Computed values

Compound; Symmetry; System; Theory; Remark; Result
interstitial H in amorphous In-Ga-Sn-Zn oxide (In:Ga:Sn:Zn = 2:1:1:2); -; mean over sites, Fermi level at the conduction band minimum, against ½H2; HISS; "a learned potential made the glass; not checked against measurements"; "formation energy at charge +1 -0.56 eV; q = -1 formation energy (hydride-only data for q = -1) 0.81 eV"
adsorbate-free Co(0001); -; "C atom (in CH3; bonded to 3 H, and to 3 Co of the surface) of the adsorbed product of the step GaMe3 → GaMe2* + Me*, surface coverage 1.19 nm⁻²"; RPBE ΔSCF on r2SCAN+rVV10 geometries; "its lab check passed, but had no case like this; the product may have lower forms"; C 1s binding energy (referenced to the Fermi level, calibrated to one measured line) 283.89 eV
monoclinic HfO2; P21/c; N on O's site next to Ta on Hf's site, on the O site with 3 Hf neighbours at a mean 2.08 Å, net spin 0 μB at charge +2 and 1 μB at charge +1; HISS; "one charge is never the lowest (negative U); a lower electronic state was found; the carrier changes its orbital on the way; one vibration describes it poorly; such barriers missed their lab check, and real ones can be far lower"; nonradiative electron capture barrier in the Marcus approximation, charge state +2 before capture 0.17 eV
adsorbate-free W(110); -; "surface W atom (bonded to 10 W, and to Ti and I of the adsorbate; level with the adsorbate-free surface's top heavy atom; one of 4 alike) beside reacted TiI4 (split into I3Ti (on W) and I (on W)), surface coverage 0.88 nm⁻²"; r2SCAN ΔSCF on r2SCAN+rVV10 geometries; "its lab check passed, but had no case like this; other products may be lower"; "W 4f7/2 binding energy (referenced to the Fermi level, calibrated to one measured line) 31.11 eV; W 4f7/2 binding energy shift relative to the substrate peak -0.29 eV; W 4f7/2 CLS in the initial-state approximation, relative to the substrate peak -0.20 eV; final-state term of ΔEB(W 4f7/2) relative to the substrate peak -0.09 eV"
GaP; -; substitutional Cu on the Ga site, charge 0, spin 1, about C3v symmetry, nucleus: P with 4 Ga at 2.36 to 2.37 Å, 5.98 Å from the atom with the most spin, mean of 3 alike; r2SCAN on HSE06 geometries; sensitive to the k-mesh; net unpaired spin inside the atomic Voronoi polyhedron 0.021 electrons
indium zinc oxide (amorphous, 1 In per 1 Zn); -; "O atom (neighbours Zn at 1.90 Å (which has 4 O), Zn at 1.97 Å (4 O), Zn at 2.01 Å (4 O), In at 2.07 Å (5 O); 2.3 Å from the defect) at an O vacancy (charge +2; the missing O was bonded to 2 In and 2 Zn; nearest metals In at 2.2 Å, Zn at 2.3 Å, Zn at 2.5 Å, In at 2.7 Å and Zn at 2.9 Å)"; r2SCAN meta-GGA; "not checked against measurements; a learned potential made the glass; includes a lasting rearrangement of the glass; without the cell's charged background, about 0.2 eV higher per unit of positive charge; with the core hole its sign may differ"; "initial-state O 1s core-level binding energy shift relative to the O average in the defect-free film 0.26 eV; defect-induced initial-state shift in the O 1s binding energy of the same atom 0.35 eV"
interstitial-type O defect near the boundary of non-crystalline Al2O3 on non-crystalline InGaZn4O7; -; within amorphous Al2O3, 4.4 Å off interface 1, attached to 3 Al in charge state q = +2, to 4 Al in charge state q = -2; HSE06 hybrid DFT; "one site in one model; the glass itself may hold the carrier; includes a wider rearrangement of the stack; the defect moves or rebonds away from this site; not converged with the cell's size; its depth differs with its charge; this method missed its lab check; includes rebonding"; mass-weighted structural difference between the equilibrium geometries in charge states +2 and +1 16.5 amu^½ Å
CaTiO3/CaHfO3 superlattice (perovskite structure, (111) orientation); -; 2/2 SL, zero-stress cell, space group 7 (Pc), pseudocubic frame, a ≤ b ≤ c; GGA-PBEsol; the same calculation in PBEsol on the r2SCAN+rVV10 structure missed its lab check; "high-frequency dielectric constant along a 5.23; b-axis optical permittivity 5.27; cc component of the high-frequency dielectric tensor ε∞ 5.27"